Calculated properties

Ni at a Cu site of the [001] Σ5 (310) symmetric tilt grain boundary in θ-CuAl₂, 1 solute atom per 0.91 nm² / RPBE (remark: not checked against measurements) / min E_seg vs. substitutional solute in bulk CuAl₂ (E_seg < 0: segregation favored) -0.05 eV
Si substituting for Al at the coincidence interface of Al-terminated θ-CuAl2(001) with Ti(0001), one solute atom per 1.08 nm², matched at 3:15 surface cells, rotated by 15°, Ti strained by 0.1% and -3.6% / GGA-PBEsol (remark: not checked against measurements; an idealized interface, with no sites tried inside the Ti; the partner has distorted; may depend strongly on the coverage; the interface was relaxed in a higher electronic state; the solute relaxes over 1 Å off that site) / min E_seg vs. substitutional solute in bulk CuAl₂ (E_seg < 0: segregation favored) -0.63 eV
θ-CuAl₂(001) (Al-terminated)/WC-type TaN(0001) (Ta-terminated) CSL interface with W in place of Cu, substituting at the Cu site of greatest compression, areal density one solute per 1.08 nm², 3:15 cell matching, rotation angle 15°, TaN in-plane strains of 0.1% and -3.7% / r²SCAN (remark: not checked against measurements; an idealized interface, with no sites tried inside the TaN) / impurity segregation energy with respect to a substitutional lattice site in bulk CuAl₂ (negative if bound) -0.16 eV